Simulation summary

| Crystal | Symmetry | System | Method | Remark | Result |
|---|---|---|---|---|---|
| baddeleyite (zirconium(IV) oxide) | - | H_i-Si_Zr pair, charge 0, spin 1/2, about C1 symmetry, nucleus: O with 1 Si at 1.66 Å and 2 Zr at 2.15 to 2.20 Å, 1.66 Å from the atom with the most spin | DD-PBE0 on HSE06 geometries | this charge is never the stable one | ¹⁷O Fermi contact term -55.0 MHz; anisotropic ¹⁷O hyperfine coupling constant b (A∥ = a + 2b) -13.1 MHz; oxygen-17 quadrupole coupling constant (QCC) -2.85 MHz; Voronoi spin population of the atom 0.075 electrons |
| alpha-aluminum(III) oxide | R-3c | C_Al-C_Al pair, charge +3, spin 1/2, about C1 symmetry, nucleus: O with 3 Al at 1.80 to 1.84 Å, 2.63 Å from the atom with the most spin | HSE | - | ¹⁷O Fermi contact term -6.48 MHz; anisotropic ¹⁷O hyperfine coupling constant b (A∥ = a + 2b) -5.04 MHz; oxygen-17 quadrupole coupling constant (QCC) 3.83 MHz; quadrupolar asymmetry parameter ηQ 0.31; Voronoi spin population of the atom 0.027 electrons; net s-electron spin within the atom's projector augmented-wave sphere 0.001 electrons |